{"formula": "L12 Pt3Sn", "case": "Zn at the Pt position (Zn_Pt), 1-in-24 replacement", "xc": "HSE06", "remark": "doubtful", "substitution energy E_sub [eV]": -0.1}